First-principles data

compound & system & theory & remark & Eb for Fermi level at the host's own trapped hole's level (energy released on pairing) [eV] \\
\hline
m-hafnium(IV) oxide & defect pair of S incorporated on the O sublattice and Ca incorporated on the Hf sublattice (S_O–Ca_Hf) & HSE06 & the host may rearrange around Ca_Hf–S_O(+6); Ca_Hf–S_O(+6) may not be converged; the host may rearrange around Ca_Hf(0); S_O(+8) may not be converged & 1.23 \\